Computed values

With r²SCAN + spin-orbit coupling + Boltzmann transport with a constant mean free path, we obtain for HfMoGe (Pnma, No. 62) (at the r2SCAN equilibrium geometry, lattice constants ordered b < a < c) (remark: the same calculation in r2SCAN missed its lab check; a component's sign depends on the scattering that is assumed) an ordinary Hall coefficient R0 at 295 K in a weak field parallel to a (negative for electron-like carriers) of 0.686 ×10⁻¹⁰ m³/C, an ordinary RH at 295 K (H ∥ b, low-field limit, negative if electron-like) of -5.09 ×10⁻¹⁰ m³/C, an initial slope dρ_H/dB of the ordinary Hall resistivity at 295 K for B ∥ c (negative if electron-like) of 0.567 ×10⁻¹⁰ m³/C and a directional mean of the ordinary Hall coefficient for ωcτ ≪ 1 at 295 K (RH < 0 for electrons) of -1.28 ×10⁻¹⁰ m³/C.
Calculations on a vacancy on Si's site in 3C-SiC (F-43m) (charge +2, no free-carrier scattering, 1e20 defects/cm³) with r²SCAN + T-matrix and Boltzmann transport (remark: this method missed its lab check on dopants that give free carriers; the defect's scattering is probably a little low; may not be converged in the phonon mesh; the change in the bonds probably reaches beyond the atoms calculated; rough, as its electronic state depends on the k-points; a lower structure may have been missed; this charge state may not be the stable one) yield a κ_lat(200 K) of 254 W/m-K, a κ_lat(400 K) of 153 W/m-K and a κ_lat(600 K) of 113 W/m-K.
With binary-encounter-Bethe (BEB) theory on Hartree-Fock orbitals with an ωB97M-V threshold, we obtain for gaseous BiI2 (name: bismuth diiodide) (remark: not checked against measurements) a Maxwellian electron-impact ionization rate coefficient at Te = 2 eV of 1.1e-15 m³/s, a Maxwellian electron-impact ionization rate coefficient at Te = 3 eV of 7.3e-15 m³/s, a Maxwellian electron-impact ionization rate coefficient at Te = 5 eV of 3.7e-14 m³/s and a Maxwellian electron-impact ionization rate coefficient at Te = 10 eV of 1.5e-13 m³/s.
With RPBE on r²SCAN+rVV10 geometries, we obtain for one Mo atom on free-standing monolayer 1H-MoTe2 with two Te vacancies, one in each face and as close as they can be (remark: not checked against measurements; the top is a crossing of two electronic states; leaving the opening costs more) a cross-layer diffusion barrier starting at the landing site of 0.79 eV.
With ωB97M-V//ωB97X-D3(BJ), we obtain for gaseous WF3(OH) (name: trifluoro(hydroxo)tungsten) a 2S+1 (ground state) of 1.
With ωB97M-V//ωB97X-D3(BJ), we obtain for the gas-phase dissociation MoOS⁺ → MoS⁺ + O (remark: not checked against measurements) a 0 K dissociation energy of 5.17 eV.
Calculations on one CO2 molecule in low-k organosilicate glass (SiCOH) with a 2:3 CH3:Si ratio (Si₂₇C₁₈O₄₅H₅₄ supercell) (at the migration bottleneck of one glass model, centred 2.02 Å from the nearest atom before gas insertion, tightest contact 2.14 Å from guest O to host H) with r²SCAN+rVV10 (remark: the glass is a bond-switching model) yield a jump length across the barrier of 2.9 Å, a largest net atomic displacement in the glass network on barrier crossing of 1.0 Å, an energy barrier for that single jump from its higher-energy side at coarser settings of 0.09 eV and a ΔE‡ for that one hop from the deeper to the shallower site (coarser settings) of 0.47 eV.
With rev-vdW-DF2, we obtain for CH₃C(CH₂)CH₃_ads on molybdenum (111) (remark: this method missed its lab check) an E_ads (negative if bound) of -1.38 eV and a formation energy relative to CH₄(g) and H₂(g) of 1.91 eV.
Calculations on the N_O defect in a-In-Ga-Zn-O with a cation ratio of In:Ga:Zn = 2:3:1 (EF = E_CBM, chemical potentials from ½N₂ and ½O₂, O site with bonds of 1.91 Å to Ga, 1.95 and 1.98 Å to Zn and 2.20 Å to In before substitution) with HSE06 (relaxed in HSE06) (remark: a learned potential made the glass; not checked against measurements, and a related check on crystals missed; one site in one model; includes a lasting rearrangement of the glass) yield a formation energy in charge state +1 of 5.57 eV.
Calculations on the etch reaction ScF3(s) + 3 HCOOH(g) → Sc(HCOO)3(g) + 3 HF(g) of ScF₃ (bulk) (Pm-3m) with rev-vdW-DF2//r²SCAN+rVV10 (remark: only r2SCAN+rVV10 has a lab check's verdict) yield an overall reaction energy per atom removed of 3.12 eV.
With optB88-vdW//rev-vdW-DF2, we obtain for Rh(cyclo[CCHCHCHCH])(cod) adsorbed on Rh(111) (cod: 1,5-cyclooctadiene) (remark: the same calculation in rev-vdW-DF2 missed its lab check) a reaction energy of formation from solid rhodium, gaseous CH₄ and gaseous H₂ of 10.97 eV.
With rev-vdW-DF2, we obtain for splitting of chemisorbed CH₂CC into adsorbed CHCC and a hydrogen adatom on Si-terminated TaSi₂(101̄2) (remark: this method missed its lab check) an intrinsic activation energy of the surface step, from the adsorbed reactant of 0.70 eV.